| compound | space group | method | V/N [Å³/atom] |
|---|---|---|---|
| Ca3Ni4Ga4 | I-43m | r2SCAN | 17.9 |
| Ti₂VPt₉ | P4/mmm | r2SCAN | 15.0 |